{"compound": "trigonal NbVI6", "space_group": "P-31m", "system": "neutral Nb_I defect, 24-atom host supercell", "method": "HSE06+D3(BJ)", "computed maximum bandgap in the neighbourhood of the Fermi energy [eV]": 1.069, "computed HOMO-LUMO energy gap ΔEHL [eV]": 1.069, "total spin magnetic moment of the cell [μ_B]": 6, "highest spin magnetic moment among all atomic sites [μ_B]": 2.720}
{"compound": "tetragonal Y2IrRh3Ge4", "space_group": "P-4m2", "system": "neutral V_Y defect, 30-atom supercell, referenced to the pure elements", "method": "PET-OMAD-S (machine-learned potential)", "ΔEf [eV]": 3.8}
{"compound": "tetragonal SrRuSn3(100)", "space_group": "I4mm", "system": "9.6 Å thin film", "method": "PET-OMat-S (machine-learned potential)", "specific surface energy [J/m^2]": 0.6}
{"compound": "InSnBi", "system": "slab model of the (100) surface, thickness ≈ 9 Å, Hg substituted for the outermost In", "method": "vdW-DF", "near-Fermi-level density of states (DOS, window half-width ≈ 0.2 eV) [states/eV per atom]": 0.438}
{"compound": "MgNiSi", "space_group": "I4/mmm", "system": "neutral Ni vacancy, 30-atom cell", "method": "DFT (r2SCAN)", "average nearest-neighbor outward relaxation at the defect site [Å]": -0.032, "largest displacement magnitude among host-lattice atoms [Å]": 0.136}
{"compound": "cubic palladium", "space_group": "Fm-3m", "system": "Ta_Pd defect, x_Ta = 1.85%", "method": "r²SCAN+D3(BJ)-ATM", "near-Fermi-level density of states (DOS, window half-width ≈ 0.4 eV) [states/eV per atom]": 1.572}
{"compound": "monoclinic B4NP2As", "space_group": "No. 8", "system": "substitutional zinc on the boron site (next to 3 As and 1 P), 1 in 16", "method": "SevenNet-0 (machine-learned potential)", "remark": "doubtful: it relaxed to a cell whose proportions differ from the given one's by over 8%", "substitutional energy [eV]": 1.0}
{"compound": "orthorhombic WCrO4(010)", "space_group": "Cmmm", "system": "6.7 Å thin film", "method": "DFT (r2SCAN)", "remark": "not the ground state", "avg. NN distance rNN [Å]": 1.940, "z_max − z_min of the slab's atomic positions [Å]": 6.177, "minimum nearest-neighbour distance [Å]": 1.919}